Simulation summary

rhombohedral KCo3CrS5 [R3m, No. 160] by r²SCAN → V/N 18.9 Å³/atom
triclinic K6U2Mo4O21 [P-1, No. 2] by r2SCAN+rVV10 → ρ 4.09 g/cc, energy above the lowest-energy combination of other phases 9 meV per atom, cohesive energy per atom 5.61 eV/atom
monoclinic FeH(OH)F2·H2O [Cm, No. 8] by r2SCAN+rVV10 → formation energy from the elements -1.46 eV/atom
Ba2MgCl6 [Fm-3m] by r2SCAN0 → net magnetic moment μ 0.00 μ_B/atom
cubic K2NaPuF6 [Fm-3m, No. 225] by r²SCAN (remark: the magnetic order is undecided) → net magnetic moment μ 0.50 μ_B/atom
triclinic Na4Co3O8 [P1, No. 1] by r2SCAN+U → formation energy from the elements -1.20 eV/atom
tetragonal La2Co2O3Se2 [I4/mmm, No. 139], element: Co by PBEsol+U+V → average Hubbard interaction ⟨U⟩ by the linear-response (LR) method 6.72 eV, mean linear-response V (metal–ligand) 0.40 eV, d character of the VBM (PBEsol+U+V) 4 %
hexagonal Lu2AlBi3 [P63/mcm, No. 193] by r²SCAN → net magnetic moment μ 0.00 μ_B/atom
monoclinic La4InI5 [C2/m, No. 12] by optB86b-vdW → calculated Eg 0.00 eV
tetragonal Cs2PdI2Br4 [I4/mmm, No. 139] by HSEsol → calculated Eg 0.90 eV
tetragonal ZrBe2 [I41/amd, No. 141] by r²SCAN → net magnetic moment μ 0.00 μ_B/atom
HfCuGe2 [P4/nmm] by r²SCAN → V/N 16.1 Å³/atom
rhombohedral InNbF6 [R-3, No. 148] by r²SCAN → net magnetic moment μ 0.00 μ_B/atom
LiAlSiSe4 [I-4] by HSE06 → calculated Eg 3.58 eV
tetragonal Cs2Tl2Bi [I4/m, No. 87] by GGA-PBE → ρ 5.56 g/cc, energy above the lowest-energy combination of other phases -26 meV per atom, cohesive energy per atom 1.86 eV/atom
tetragonal Cs2TlI7 [I4/mmm, No. 139] by r2SCAN+rVV10 → calculated smallest direct gap 0.71 eV
rhombohedral CaGa2Bi2 [R-3m, No. 166] by r²SCAN → net magnetic moment μ 0.00 μ_B/atom
cubic Rb2TiF6 by r²SCAN → formation energy from the elements -3.52 eV/atom
rhombohedral Al4C3 by r²SCAN → ρ 2.98 g/cc, energy above the lowest-energy combination of other phases -220 meV per atom, cohesive energy per atom 5.54 eV/atom [experiment: density 2.95 g/cm³ (D71)]
cubic Li2MnSb [Fm-3m, No. 225] by GGA-PBE → largest atom-resolved magnetic moment 4.02 μ_B, magnetisation μ0M 0.75 T, absolute spin polarisation at the Fermi level 81 %, E(lowest non-FM order) − E(FM) 11 meV per magnetic atom
tetragonal FePd [P4/nmm, No. 129] by r²SCAN → V/N 13.7 Å³/atom
monoclinic LaCuSe2 [P21/c, No. 14] by HSE06 → calculated smallest direct gap 1.73 eV
orthorhombic Nb4SiTe4 [Ibam, No. 72] by r2SCAN+rVV10 → ρ 6.36 g/cc, energy above the lowest-energy combination of other phases -97 meV per atom, cohesive energy per atom 5.37 eV/atom, density of states at the Fermi energy 0.12 per eV per atom
triclinic LiAgF3 [P-1, No. 2] by r²SCAN → formation energy from the elements -2.02 eV/atom